Calculations on cubic TaKO3 (+2% biaxial strain in the (001) plane, other dimensions held) with DFT-PBE yield an average distance from each atom to its closest neighbor of 2.203 Å, a shortest Ta nearest-neighbour distance of 2.014 Å and a maximum first-shell bond length around tantalum of 2.055 Å.

Calculations on Ru2CaSrO6 (space group I-42m) (-2.4% biaxial strain in the (001) plane, other dimensions held) with DFT-r2SCAN yield an average distance from each atom to its closest neighbor of 2.051 Å, a shortest O nearest-neighbour distance of 1.944 Å and a maximum first-shell bond length around oxygen of 1.990 Å.

With DFT-PBE, we obtain for Ni6GeSi (space group P4/mmm) (-3% biaxial strain in the (001) plane, other dimensions held) an average distance from each atom to its closest neighbor of 2.429 Å, a shortest Ni nearest-neighbour distance of 2.429 Å and a maximum first-shell bond length around nickel of 2.499 Å.

Calculations on TaScO4 (space group P2/c) (on the lattice of InTaO4) with DFT-PBE yield an average distance from each atom to its closest neighbor of 1.987 Å and a ⟨d⟩ from the Sc site to its 6 NNs of 2.174 Å.